{"compound": "bilayer of H-MoSeTe (Se-Mo-Te from the bottom) on H-MoSeTe (Te-Mo-Se from the bottom) sliding from AbA BcB to AbA CaC stacking", "system": "site letters run upward through the stack, cations lowercase and anions uppercase", "method": "optB86b-vdW", "remark": "not checked against measurements; sensitive to the choice of valence shells", "interlayer adhesion energy [meV Å⁻²]": 25.54, "potential energy barrier for sliding one layer over the other [meV per unit cell]": 20.12, "sliding energy barrier per unit area [meV Å⁻²]": 2.004, "maximum interfacial shear stress between the sliding layers [MPa]": 516}
{"compound": "the reaction Co(acac)2* → Co(CH3C(O)CHC(CH2)O)(acac)* + H* on Co/Si-terminated CoSi(100) precovered with 14.1 Si per nm²", "system": "1.56 nm² cell, acac: acetylacetonate", "method": "harmonic transition-state theory on rev-vdW-DF2", "remark": "this method missed its lab check on clean surfaces' barriers; the surface itself rearranges; an adsorbed state may be short-lived; may be too fast, as any rise to the separated fragments isn't counted", "log10 of the forward rate constant in s⁻¹ at 200 °C": 0.4, "log10 of the forward rate constant in s⁻¹ at 300 °C": 2.4, "log10 of the forward rate constant in s⁻¹ at 400 °C": 3.9}
{"compound": "gaseous Mg(OH)(dmap)⁺", "system": "doublet, rearranged, cation of: (1-dimethylamino-2-propoxo)(hydroxo)magnesium", "method": "ωB97X-D3(BJ)", "stockholder (Hirshfeld) charge on Mg [e]": 0.83, "integrated spin density on the Mg atom (Hirshfeld partitioning)": 0.00}
{"compound": "amorphous In-Ga-O with In:Ga = 2:1", "system": "In atom (bonded to 6 O; 3.84 Å from the defect) at an O vacancy (charge 0; the missing O was bonded to 2 In and 1 Ga; nearest metals Ga at 1.6 Å, In at 1.9 Å, In at 2.6 Å, Ga at 3.1 Å and In at 3.6 Å)", "method": "LAK on r²SCAN geometries", "remark": "such values missed their lab check, which had only other elements; a learned potential made the glass", "¹¹⁵In NMR quadrupolar coupling parameter C_Q [MHz]": -235}
{"compound": "N₃Nb₄", "space_group": "#139", "system": "Ag_Nb defect, most stable of the symmetry-inequivalent sites", "method": "r2SCAN", "net Bader charge of silver [e]": 0.03, "Ag site moment, m(Ag) [μB]": 0, "V_rel [Å³]": 3.2, "minimum Ag-N distance [Å]": 2.39, "minimum Ag-Nb distance [Å]": 2.74}
{"compound": "slab model of the orthorhombic Pca21 Hf₀.₅Zr₀.₅O₂ (010) surface (free-standing, 6 cation layers)", "system": "polar axis c, Hf and Zr in alternate planes, 2×1 cell, bare, doped with 1 Ti for Hf per 53 Å² cell, dopants in the outermost cation layer", "method": "r²SCAN+rVV10", "remark": "this method missed its lab check", "Ti segregation energy relative to the film centre (negative if favourable) [eV per Ti]": -0.657}
{"compound": "bare Co(0001)", "system": "O atom (bonded to C, and to Co of the surface; one of 2 alike) of intact adsorbed tricarbonyl(1,3-cyclohexadiene)ruthenium, coverage 1.19 per nm²", "method": "r²SCAN ΔSCF on r²SCAN+rVV10 geometries", "remark": "its lab check passed, but had no case like this", "O 1s BE (vs. EF, one-point calibration to experiment) [eV]": 530.80}
{"compound": "wurtzite beryllium monoxide", "space_group": "#186", "system": "Pdᵢ defect", "method": "r2SCAN", "d_min(Pd–Be), q = -4 [Å]": 1.96}